First-principles data

- GaNbTi<sub>2</sub> (#63): DFT (r2SCAN) energy of formation -0.36 eV/atom
- Ca<sub>2</sub>IP (#166): r2SCAN+rVV10 energy of formation -1.65 eV/atom
- RbY(SeO3)2 (Pnma): r2SCAN+rVV10 energy of formation -1.98 eV/atom
- SrAuIn4 (Cmcm): DFT (r2SCAN) energy of formation -0.47 eV/atom
- ordered AgGa<sub>0.5</sub>Al<sub>0.5</sub>S<sub>2</sub> (#82): DFT (r2SCAN) energy of formation -0.77 eV/atom
- NbSn<sub>2</sub> (#70): DFT (PBEsol) energy of formation -0.19 eV/atom
- CaLa<sub>5</sub>S<sub>8</sub> (#82): DFT (r2SCAN) energy of formation -2.48 eV/atom
- HfTaAl6 (P4/mmm): DFT (r2SCAN) energy of formation -0.40 eV/atom